Computed values

GGA-PBEsol predicts that a (010)-oriented orthorhombic CaZn₂Sb₂ surface in Amm2 (12.9 Å thick film) has an average nearest-neighbour interatomic distance of 2.744 angstrom, a slab thickness between the outermost nuclei of 14.83 angstrom and a min. internuclear distance of 2.546 angstrom.
r²SCAN+rVV10 predicts that a (110)-oriented tetragonal HfTa₅Mo₄ surface in P4/mmm (4.5 Å thick film) has a γ_surf of 2.92 J/m².
HISS gives Ga2Al3PAs4 in R3m a computed Eg^dir of 2.358 eV.
optPBE-vdW gives a (100)-oriented tetragonal RhPt₂Zn surface in I4/mmm (7.7 Å thick film) (remark: doubtful: it includes the strain energy of another functional's geometry) a γ_surf of 1.81 J/m².
HSE03 gives ScRhIn5 in P4/mmm an electronic DOS in a window of about ±0.4 eV centered on the Fermi energy of 0.298 states/eV per atom.
BLYP+D3 gives a (100)-oriented tetragonal BaSr₃Sb₂O surface in I4mm (7.4 Å thick film) a computed band gap of 0.00 eV.
r²SCAN predicts that a neutral Sr vacancy (site 2 of 2) in Sr4N2BrI in R-3m (32-atom cell) has an avg. 1NN radial relaxation around the defect (+ outward, − inward) of 0.237 angstrom and a largest host-atom relaxation distance of 0.238 angstrom.
r²SCAN+D3(BJ) gives monoclinic Sb₂Te₃ in C2/m a lattice parameter along the a axis of 7.416 angstrom, a lattice constant b of 4.280 angstrom, a lattice constant c of 10.61 angstrom, a mass per unit volume of 6.354 g/cm3, an average nearest-neighbour interatomic distance of 3.031 angstrom and an average bond length from Sb to its 6 closest atoms of 3.080 angstrom. As measured, Sb2Te3 (tetradymite, R-3m) has a density of 6.44 g/cm³.
HSE gives Hᵢ⁰ in monoclinic ordered In₀.₁₂₅Al₀.₈₇₅P₀.₁₂₅As₀.₈₇₅ in Cm (32-atom supercell, referenced to the pure elements) (remark: doubtful: it includes the strain energy of another functional's geometry) an E_form of 2.11 eV.
MACE-MPA-0 (machine-learned potential) gives triclinic MgGa₂S₂Te₂ in P1 a θD from elastic constants of 219.1 K.
r²SCAN+D3(BJ) gives a 2D slab of hexagonal ZrSeTe in P6₃mc (number of layers: 1) an E_form of -1.22 eV/atom.
HSE gives a (10-10)-oriented hexagonal Mg₃CuAl₃Ge₂ surface in P-62m (17.4 Å thick film) a vacuum work function of 3.91 eV.
HISS+SOC gives a (10-10)-oriented trigonal Pb₅CdS₆ surface in P-3m1 (7.1 Å thick film) a computed band gap of 1.54 eV.
r²SCAN gives Pd_Rh⁰ (next to 3 In, 1 Pd, 3 Rh and 4 Y) in trigonal Y₂Rh₃PdIn₂ in P3m1 (32-atom supercell, referenced to the pure elements) an E_form of -0.47 eV.
r²SCAN+rVV10 predicts that Sc substituting for Mo (next to 4 S and 2 Se) in Mo3ReS4Se4 in Imm2 (1 in 6) has a lattice parameter along the a axis of 3.267 angstrom, a lattice constant b of 25.32 angstrom, a lattice constant c of 5.669 angstrom, a mean dopant-site bond length (CN = 6) of 2.522 angstrom and a per-atom volume change ΔV/V0 of 1.361 %.
r²SCAN gives a (110)-oriented orthorhombic SrScCuSeTe₂ surface in Cmcm (7.9 Å thick film) a computed Eg^dir of 1.433 eV.